DFT results

Task: estimate the PBEsol result for Cd2SeTe in I-42d (at 1 GPa).
Answer: lowest zone-centre optic mode frequency (negative when imaginary) 34.01 cm^-1